- free-standing (100) slab of polar orthorhombic (Pca21) Hf0.5Zr0.5O2 with 4 cation layers, polar along c, alternating Hf/Zr cation planes, lateral lattice relaxed (areas as cut), bare surfaces named after the polarization direction as cut: r2SCAN+rVV10 (remark: not checked against measurements; the film left that phase as it relaxed, and what it became depends on the search; the k-mesh can miss a band edge) electron affinity (polarization's positive face) 3.51 eV, electron affinity (polarization's negative face) 3.51 eV
- free-standing 6-cation-layer film of hexagonal P-3m1 La2O3 with (10-11) faces, indexed with a = 3.9 Å, b = 3.9 Å, c = 6.1 Å, (2×1) slab, each surface with 5 adsorbed H2O per 55 Å²: one-shot HSE06 on r2SCAN+rVV10 orbitals and geometries (remark: not checked against measurements; sensitive to the arrangement of H; the k-mesh can miss a band edge) electron affinity (from the bulk band edge, mean of both faces) 1.02 eV
- free-standing brookite TiO2(001) slab with 6 cation layers, indices based on a 9.2 × 5.4 × 5.1 Å unit cell, Cl substituted for 1 O per 50 Å² on each face, 2 Cl per O removed: one-shot HSE06 on r2SCAN+rVV10 orbitals and geometries (remark: not checked against measurements; one-shot gaps come out too wide in this compound; the k-mesh can miss a band edge) electron affinity (from the bulk band edge, mean of both faces) 4.98 eV
- free-standing (001) slab of polar orthorhombic (Pca21) HfO2 with 8 cation layers, P ∥ c, 1×2 cell, 1 O²⁻ moved (P− face → P+ face) per 52 Å²: r2SCAN+rVV10 (remark: not checked against measurements; the k-mesh can miss a band edge) electron affinity (polarization's negative face) 3.72 eV